First-principles data

[DFT-PBEsol] AgCu19 in P-1, Ni substituting for Cu (site 9 of 10), 1 in 38: substitution energy = -0.01 eV
[DFT-PBEsol] Ni6Zn2C in Fm-3m, No. 225, Al_Zn center, substitution level 1/8 (remark: doubtful): substitution energy = -1.02 eV
[AM05] Mn3SnGe2 in P6/mmm, Al substituting for Sn, 1 in 6 (remark: doubtful: it includes the strain energy of another functional's geometry): substitution energy = 0.25 eV
[DFT-r2SCAN] Y4Rh3Pt in P4/mmm, No. 123, Pd_Pt center, substitution level 1/4: substitution energy = 0.74 eV
[DFT-HSE06] CsPbBr3 (caesium lead bromide) in Cmcm, No. 63, Se_Br center (4-fold site), substitution level 1/18 (remark: doubtful: it includes the strain energy of another functional's geometry): substitution energy = 2.68 eV
[DFT-r2SCAN] ordered In0.2Ga0.2Al0.6P in P1, No. 1, Cd_Al center (site 2 of 3), substitution level 1/12 (remark: doubtful): substitution energy = 2.05 eV
[DFT-HSE06] Ca2TiNi3As4 in C222, No. 21, Sb_As center (site 2 of 3), substitution level 1/12: substitution energy = 0.76 eV
[DFT-r2SCAN] ordered W0.2Mo0.8Ge2 in Fmmm, No. 69, Si_Ge center (next to 5 Ge, 2 Mo and 3 W), substitution level 1/30: substitution energy = -0.48 eV
[DFT-PBEsol] Ga2Te5 (digallium pentatelluride) in I4/m, No. 87, Sc_Ga center, substitution level 1/8: substitution energy = -1.44 eV
[DFT-HSE06] rutile ruthenia, Pd_Ru center, substitution level 1/8: substitution energy = 2.12 eV
[r2SCAN+rVV10] Ag2HfCl6, Pb_Ag center in a sheet, substitution level 1/8 (remark: doubtful: it includes the strain energy of another functional's geometry): substitution energy = 0.61 eV
[DFT-HSE06] TaVCrC2 in R3m, No. 160, Si_C center (next to 3 Ta and 3 V), substitution level 1/14: substitution energy = 3.34 eV
[r2SCAN+D3(BJ)] 1T-PtSe2 in P-3m1, Au substituting for Pt, 1 in 9: substitution energy = 1.74 eV
[DFT-r2SCAN] cubic perovskite BaMoO3 in Pm-3m, Ca substituting for Mo, 1 in 8 (remark: doubtful): substitution energy = -2.41 eV
[DFT-HSE06] RhCuAl2 in Fm-3m, Sn substituting for Al, 1 in 16: substitution energy = 1.44 eV
[DFT (LDA)] monoclinic gallium monotelluride, Sn_Te center (site 3 of 3), substitution level 1/18 (remark: doubtful: it includes the strain energy of another functional's geometry): substitution energy = 2.01 eV
[DFT-HSE06] Na3N in Pm-3m, O substituting for N, 1 in 8 (remark: doubtful: it includes the strain energy of another functional's geometry): substitution energy = -4.80 eV
[DFT-r2SCAN] CaY2Al9 in R-3m, No. 166, Hf_Ca center, substitution level 1/4: substitution energy = 1.15 eV
[MACE-MPA-0 (machine-learned potential)] FeCo3PtNi3 in R-3m, No. 166, Al_Fe center, substitution level 1/4: substitution energy = -1.11 eV
[DFT-PBEsol] ordered inverse spinel dizinc titanate, Sn_Zn center (6-fold site), substitution level 1/8 (remark: doubtful): substitution energy = 1.91 eV
[DFT (LDA)] Pt2B in P63/mmc, Ru substituting for Pt, 1 in 16 (remark: doubtful: it includes the strain energy of another functional's geometry): substitution energy = 0.35 eV
[DFT-PBEsol] CrRh3 in Pm-3m, No. 221, Mo_Cr center, substitution level 1/8: substitution energy = -0.39 eV
[PET-OMAD-S (machine-learned potential)] Sc5CCl8 in C2/m, I substituting for Cl (site 2 of 4), 1 in 16: substitution energy = 1.40 eV
[MACE-MPA-0 (machine-learned potential)] MgGeSn2O6 in R3, In substituting for Sn (site 1 of 2), 1 in 8: substitution energy = -0.37 eV